Simulation summary

GGA-PBEsol predicts that Ni3ZrGe4 in Pm, monoclinic has a volume of 15 Å³/atom.